Mg3AuAg2, (101)-oriented slab, roughly 9 Å in thickness, corresponding to a {310} face of the cubic parent; TM; electronic density of states near the Fermi level (within about 0.2 eV): 0.369 states/eV per atom
(100) tetragonal CaZnGa3 surface in I4mm, No. 107, 4.1 Å thick film; HSEsol; electronic density of states near the Fermi level (within about 0.2 eV): 0.374 states/eV per atom
LaTiNi2Ge2 in P-3m1, (11-20) surface, 6.1 Å film; TASK; electronic density of states near the Fermi level (within about 0.2 eV): 0.943 states/eV per atom
trigonal Ni2AuInSb in P3m1, No. 156; r2SCAN-L; electronic density of states near the Fermi level (within about 0.2 eV): 0.404 states/eV per atom
(110) tetragonal TiNbWAl surface in P4mm, No. 99, 9.2 Å thick film; TM; electronic density of states near the Fermi level (within about 0.2 eV): 0.830 states/eV per atom
Mg3Zn2 in Immm, (100) surface, 8.8 Å film; HSE03 (remark: doubtful); electronic density of states near the Fermi level (within about 0.2 eV): 0.432 states/eV per atom
CrRh2, (001)-oriented slab, approximately 11 Å thick, with W on the outermost Cr sites; DFT (r2SCAN); electronic density of states near the Fermi level (within about 0.2 eV): 0.852 states/eV per atom
(110) monoclinic Pd2Au3CuSn6 surface in C2/m, No. 12, 8.2 Å thick film; vdW-DF-C09; electronic density of states near the Fermi level (within about 0.2 eV): 0.470 states/eV per atom
RuO2 in P42/mnm; HSEsol; electronic density of states near the Fermi level (within about 0.2 eV): 0.193 states/eV per atom
orthorhombic TiNb2Ge6 in C222, No. 21; HISS; electronic density of states near the Fermi level (within about 0.2 eV): 0.217 states/eV per atom
(11-20) rhombohedral CuFeSb surface in R3m, No. 160, 6.1 Å thick film; DFT (PBEsol) (remark: doubtful: the cells may differ in a second way, such as a distortion that only some of them made, so their differences needn't come from the stated change); electronic density of states near the Fermi level (within about 0.2 eV): 0.547 states/eV per atom; near-EF spin polarization: -23.07 %; largest atomic spin magnetic moment: 2.506 μ_B
(11-20) trigonal VMo2CrN4 surface in P3m1, No. 156, 4.2 Å thick film; hybrid DFT (HSE06); electronic density of states near the Fermi level (within about 0.2 eV): 0.340 states/eV per atom
monoclinic HfTaSe2Te2 in Cm, No. 8, isolated sheet, 2L; r2SCAN+D3(BJ); electronic density of states near the Fermi level (within about 0.2 eV): 0.454 states/eV per atom
Ti4Co5Cu in P4/mmm, (110) surface, 8.4 Å film; DFT (PBEsol); electronic density of states near the Fermi level (within about 0.2 eV): 0.775 states/eV per atom
(11-20) rhombohedral Y4Ag2InGa surface in R-3m, No. 166, 12.8 Å thick film; DFT (LDA); electronic density of states near the Fermi level (within about 0.2 eV): 0.854 states/eV per atom
(110) tetragonal Hf3MoRu2 surface in P4/mmm, No. 123, 4.5 Å thick film; hybrid DFT (HSE06); electronic density of states near the Fermi level (within about 0.2 eV): 0.605 states/eV per atom
(0001) hexagonal VSn2 surface in P6222, No. 180, 7.3 Å thick film; HSE12; electronic density of states near the Fermi level (within about 0.2 eV): 0.371 states/eV per atom; near-EF spin polarization: -35.13 %; largest atomic spin magnetic moment: 2.778 μ_B
(10-10) hexagonal Mg3Y3IrPt2 surface in P-62m, No. 189, 6.3 Å thick film; HISS (remark: doubtful); electronic density of states near the Fermi level (within about 0.2 eV): 0.523 states/eV per atom
CaPdBi, (100)-oriented slab, thickness ≈ 11 Å, indices referred to the ordered cell; DFT (PBEsol); electronic density of states near the Fermi level (within about 0.2 eV): 0.489 states/eV per atom
(110) tetragonal YScRuAg surface in P4mm, No. 99, 4.7 Å thick film; DFT (PBEsol); electronic density of states near the Fermi level (within about 0.2 eV): 0.687 states/eV per atom
(11-20) rhombohedral ScZr2Rh4Zn surface in R-3m, No. 166, 4.5 Å thick film; DFT (PBEsol); electronic density of states near the Fermi level (within about 0.2 eV): 0.500 states/eV per atom
tetragonal Zr4Ag3 in I4/mmm, No. 139; r2SCAN+SOC; electronic density of states near the Fermi level (within about 0.2 eV): 0.542 states/eV per atom
tetragonal DyNi2P2 in I4/mmm, No. 139; DFT (r2SCAN); electronic density of states near the Fermi level (within about 0.2 eV): 1.027 states/eV per atom; near-EF spin polarization: -67.72 %; largest atomic spin magnetic moment: 4.822 μ_B
(010) orthorhombic La5Sn2Ge surface in Pbam, No. 55, 12.7 Å thick film; DFT (PBEsol); electronic density of states near the Fermi level (within about 0.2 eV): 0.877 states/eV per atom